First-principles data

At the PBE level, orthorhombic W5Mo (Cmmm) (under uniaxial strain of -3% in the [100] direction, other dimensions fixed) shows an average nearest-neighbor distance of 2.719 Å, a smallest first-neighbour distance of molybdenum of 2.712 Å and a maximum first-shell Mo–neighbour separation r_max of 2.733 Å.

According to r2SCAN, hexagonal Sn2CS (P63/mmc) (remark: doubtful) has a DOS within ~0.2 eV of E_F of 0.302 states/eV per atom.